DFT results

FeRh₂In [R-3m, No. 166] by r²SCAN (remark: not the ground state) -> net magnetic moment μ 0.0 μB per atom
CaZnPb2As4 [I-4] by PET-OMat-S (machine-learned potential) (remark: without LO-TO splitting) -> highest optical phonon frequency at Γ 225 cm^-1